DFT results

When Y₅AgTe₄ (space group No. 87) (temperature: 300, mass of: Ag, mass: 63.5) is calculated with Boltzmann equation in r²SCAN+rVV10, with Ag's mass set to 63.5 (remark: without scattering by electrons; metallic, and in good metals electrons carry most of the heat; the lattice part leaves out scattering by electrons, so may be too high), the lattice thermal conductivity along b at 300 K by the Boltzmann equation in r2SCAN, with one element's mass changed is 12.04 W/(m K) and the lattice thermal conductivity along c at 300 K by the Boltzmann equation in r2SCAN, with one element's mass changed is 18.03 W/(m K). We ran Boltzmann equation in r²SCAN, with N's mass set to 56 on Hf₂InN (space group No. 194) (temperature: 300, mass of: N, mass: 56.0) (remark: without scattering by electrons; metallic, and in good metals electrons carry most of the heat; the lattice part leaves out scattering by electrons, so may be too high) and found that its lattice thermal conductivity along b at 300 K by the Boltzmann equation in r2SCAN, with one element's mass changed is 16.30 W/(m K) and its lattice thermal conductivity along c at 300 K by the Boltzmann equation in r2SCAN, with one element's mass changed is 8.71 W/(m K). When HgSnAs₂ (space group No. 122) (temperature: 300, mass of: Hg, mass: 65.4) is calculated with Boltzmann equation in r²SCAN+rVV10, with Hg's mass set to 65.4 (remark: without scattering by electrons), the lattice thermal conductivity along b at 300 K by the Boltzmann equation in r2SCAN, with one element's mass changed is 1.86 W/(m K) and the lattice thermal conductivity along c at 300 K by the Boltzmann equation in r2SCAN, with one element's mass changed is 1.91 W/(m K). When Ca₂AgCoN₂ (space group No. 47) (temperature: 300, mass of: Ag, mass: 63.5) is calculated with Boltzmann equation in r²SCAN, with Ag's mass set to 63.5 (remark: without scattering by spins), the lattice thermal conductivity along b at 300 K by the Boltzmann equation in r2SCAN, with one element's mass changed is 5.10 W/(m K) and the lattice thermal conductivity along c at 300 K by the Boltzmann equation in r2SCAN, with one element's mass changed is 2.22 W/(m K).